Calculated properties

rhombohedral BiInTe2 (#166) was studied in r2SCAN, where its atomic volume equals 33.7 Å^3/atom.
Within PET-OMat-S (machine-learned potential), Mg2ZnO3 (P4/nmm) (-1.5% uniaxial strain along [100]) is found to have an atomic volume of 9.8 Å^3/atom.